formula; space group; system; theory; remark; surface formation energy [J/m^2]
CuPt-ordered Ga2PAs; -; (11-20) surface, 3.9 Å film; PBEsol+D3(BJ); doubtful: it includes the strain energy of another functional's geometry; 0.89
GeSiO4; Cmmm; (100) surface, 15.3 Å film; PBEsol+D3(BJ); doubtful: it includes the strain energy of another functional's geometry; 1.84
tetragonal yttrium oxychloride; -; (100) surface, 9.8 Å film; DFT (PBEsol); doubtful: it includes the strain energy of another functional's geometry; 0.85
AuCuSn2; #164; (10-10) surface, 11.0 Å film; DFT (PBEsol); -; 0.84
antifluorite lithium oxide; -; (111) surface, 15.9 Å film; PBE+D3(BJ); -; 1.05
rutile magnesium fluoride; -; (001) surface, 6.0 Å film; PW91; doubtful: it includes the strain energy of another functional's geometry; 0.87
PdNiGe; #31; (100) surface, 5.9 Å film; PET-OMat-S (machine-learned potential); -; 1.30
T′-lanthanum cuprate; #139; (100) surface, 5.9 Å film; MACE-MPA-0 (machine-learned potential); -; 0.95
Re2C; #194; (10-10) surface, 9.9 Å film; PET-MAD-S 1.6 (machine-learned potential); -; 3.72
LaAgO2; #194; (11-20) surface, 5.8 Å film; PBE+D3(BJ); doubtful: it includes the strain energy of another functional's geometry; 1.03
PZT 50/50; #38; (010) surface, 16.1 Å film; DFT-LDA; doubtful: it includes the strain energy of another functional's geometry; 0.95
In2NSb; #160; (11-20) surface, 7.8 Å film; r2SCAN meta-GGA; doubtful: it includes the strain energy of another functional's geometry; 0.16
MoRu3; P63/mmc; (0001) surface, 12.9 Å film; MACE-MPA-0 (machine-learned potential); -; 2.49
Pb5S4Te; C2/m; (100) surface, 12.4 Å film; PW91; doubtful: it includes the strain energy of another functional's geometry; 0.33
Ca2VN3; #15; (001) surface, 5.7 Å film; DFT (PBEsol); -; 1.16
delafossite PtCoO2; -; (11-20) surface, 7.1 Å film; DFT (PBE); -; 1.52